r²SCAN+rVV10 run on a-HfO2 with a surface OH coverage of 6.7 per nm², full inhibitor layer of 2,2,6,6-tetramethyl-3,5-heptanedione (enol) (bound by Hthd + OH* → C11H19O2* + H2O), 1.19 nm² cell, 1.7 molecules per nm² (remark: one patch of a glass that a learned potential made) finished: mean O-Hf bond length to the surface = 2.19 Å, mean net Bader charge of the largest adsorbed fragment per molecule = -0.74 e, change in cell dipole moment relative to the uninhibited surface, positive with the positive end outward = 0.80 e Å